Computed values

| Compound | Case | Method | Remark | Average phonon-defect scattering rate at 2 THz due to force-constant changes only [ns⁻¹] | Average phonon-defect scattering rate at 3 THz due to force-constant changes only [ns⁻¹] | Average phonon-defect scattering rate at 4 THz due to force-constant changes only [ns⁻¹] | Average phonon-defect scattering rate at 6 THz due to force-constant changes only [ns⁻¹] | Average phonon-defect scattering rate at 8 THz due to force-constant changes only [ns⁻¹] | Average phonon-defect scattering rate at 12 THz due to force-constant changes only [ns⁻¹] |
|---|---|---|---|---|---|---|---|---|---|
| 4H-silicon carbide | Cr in an interstitial position (Crᵢ), 4H polytype, Q = +1 e, 1 unpaired electron(s), no phonon scattering by free carriers, 1×10²⁰ cm⁻³ of the defect | PBEsol (partly with r2SCAN force constants) + T-matrix and Boltzmann transport | the same calculation in r2SCAN missed its lab check on dopants that give free carriers; the defect's scattering is probably a little low; leaves out scattering by the defect's spin or reorientation | 0.041 | 0.24 | 0.84 | 7.4 | 84 | 110 |